Computed values

Nb2CN [R-3m], Sb substituting for Nb, 1 in 14 by DFT-LDA → ΔE_sub 5.84 eV
GaAlAsSb [R3m], (11-20) surface, 6.3 Å film by DFT-LDA → electron affinity (EA) 5.00 eV
NiCuBaAs2 [I-4m2, tetragonal], (100) slab, 6.3 Å film by DFT-LDA (remark: doubtful: it includes the strain energy of another functional's geometry) → E_surf 0.98 J/m²
Hg6SSe2Te3 [P3m1, trigonal], neutral S antisite on the Se site (S_Se) (site 2 of 2), 36-atom cell by r²SCAN → average outward displacement of the defect's nearest neighbors -0.086 Å, largest host-atom relaxation distance 0.110 Å
SnNiCu2 [Cmcm, orthorhombic], (001) slab, 4.3 Å film by RPBE → WF 4.29 eV
MoSeTe [P-6m2, hexagonal], As-on-Se substitution (As_Se), 25% As by rev-vdW-DF2 (remark: doubtful) → total spin magnetic moment of the cell 0.242 μ_B, highest spin moment of any atom 0.138 μ_B
ordered Sn0.25Si0.75O2 [Cmmm, orthorhombic] by SevenNet-l3i5 (machine-learned potential) → volume 9.1 Å³ per atom
hcp Zn, (11-20) slab, 9.2 Å film by DFT-LDA (remark: doubtful: it includes the strain energy of another functional's geometry) → E_surf 1.45 J/m² [observed: Zn (P63/mmc): mean surface energy 0.83 J/m² (solid at melting point)]
molybdomenite (PbSeO3), free-standing 2D crystal, 2 layers by DFT-LDA → m_h* (harmonic average over directions) 5.491 m_0
Sb6SSe4Te4 [Cm, monoclinic], free-standing 2D crystal, 1 layer by r²SCAN+D3(BJ) → computed E_g (direct) 1.101 eV
ordered W0.5Mo0.5SSe [P3m1, trigonal], neutral S antisite on the Mo site (S_Mo), 24-atom cell by optB86b-vdW (remark: doubtful: the moment doesn't fit the electron count, so bands are partly filled on this k-mesh) → total spin magnetic moment of the cell 0.555 μ_B, highest spin moment of any atom 0.076 μ_B
PbSnSeTe [R3m], (11-20) surface, 8.7 Å film by revPBE → electron affinity (EA) 3.64 eV
Sn8AuPd [C222, orthorhombic] by PET-MAD-S 1.6 (machine-learned potential) → Voigt–Reuss–Hill shear modulus 19.05 GPa, Young's modulus E in the Hill approximation 51.13 GPa
ordered W0.5Mo0.5Se1.5Te0.25S0.25 [P3m1, trigonal] by PBE+D3(BJ) → CBM effective mass 0.70 m_0
TiTaSi4 [F222], (110) surface, 6.2 Å film by GGA-PBEsol → WF 4.28 eV
ZrSSe [C2/m, monoclinic], neutral Zr self-interstitial (Zr_i), 36-atom cell, from the pure elements by r²SCAN+D3(BJ) → E_f -1.83 eV